Calculated properties

At the HSE06 level, the monoclinic MgAg5Ga6 (010) surface in C2/m (13.2 Å film) shows a work function of 4.3 eV.

At the r2SCAN+rVV10 level, the (100) surface of MnPt7Si2 in I4/mmm (3.9 Å film) (remark: not the ground state) shows a work function of 5.2 eV.

According to BLYP, the tetragonal Mg2Si (100) surface in P4/nmm (4.1 Å film) has a work function of 2.3 eV.

According to r²SCAN, the rhombohedral Ta3W (0001) surface in R-3m (5.6 Å film) has a work function of 3.8 eV.

According to HSE06, the tetragonal NiAl2 (100) surface in I4/mmm (4.0 Å film) has a work function of 4.4 eV.

At the MVS level, a (110) film of TiPd2Sn (about 9 Å thick, with Ni for the outermost Pd) shows a work function of 4.5 eV.

According to AM05, the (100) surface of Ba7GaBi2O2 in I4/mmm (7.9 Å film) has a work function of 1.2 eV.

According to HSE06, the monoclinic Rb2TcCl2I4 (110) surface in C2/m (18.3 Å film) (remark: doubtful: the run may have ended in a false, metastable or unconverged electronic or spin state) has a work function of 5.7 eV.

At the PBEsol level, the tetragonal Ti2FePt (110) surface in P4/mmm (6.0 Å film) shows a work function of 4.5 eV.

At the LDA level, the rhombohedral SrMgZn2 (11-20) surface in R-3m (4.6 Å film) shows a work function of 2.6 eV.

According to r2SCAN+D3(BJ)-ATM, the (11-20) surface of Mg2LaAu4Zn in R-3m (6.8 Å film) has a work function of 3.9 eV.

According to HSE06, the tetragonal Sr2La4Sn3O2 (101) surface in I4/mmm (14.5 Å film) has a work function of 2.5 eV.

According to vdW-DF-cx, the (001) surface of NbCoSi in P4/nmm (12.3 Å film) has a work function of 3.5 eV.

At the HSE06 level, a (100) film of Sc4FeCo3 (about 9 Å thick ({110} on the underlying cubic axes)) (remark: doubtful) shows a work function of 4.2 eV.

At the HSE06 level, the tetragonal CaCoSi (100) surface in P4/nmm (5.8 Å film) shows a work function of 2.8 eV.

According to GAM, the rhombohedral SrRh2Zn (11-20) surface in R-3m (10.9 Å film) has a work function of 3.7 eV.

At the BEEF-vdW level, the tetragonal CrFe3Ir4 (100) surface in I4/mmm (9.3 Å film) (remark: doubtful) shows a work function of 5.2 eV.

According to HSEsol, the rhombohedral La2Sc3 (11-20) surface in R-3m (5.1 Å film) has a work function of 3.0 eV.

At the HSE06 level, the cubic MgZrCo2 (110) surface in Fm-3m (8.6 Å film) shows a work function of 4.0 eV.

At the HSEsol level, the monoclinic BaLa5Sb6 (010) surface in C2/m (20.8 Å film) (remark: doubtful: the cells may differ in a second way, such as a distortion that only some of them made, so their differences needn't come from the stated change) shows a work function of 3.5 eV.

According to HSE06, the (100) surface of Nb2Co2In in P4/mbm (7.0 Å film) has a work function of 3.9 eV.

At the rVV10 level, a sheet of trigonal Mn2CoO6 in P-31m (2 layers) shows a work function of 7.9 eV.

According to WC, the tetragonal Ba2LaAu (110) surface in P4mm (5.5 Å film) has a work function of 1.1 eV.

At the PBEsol level, P-site Se (site 2 of 4) in a sheet of SiP2 (1 in 32) (remark: doubtful) shows a work function of 4.3 eV.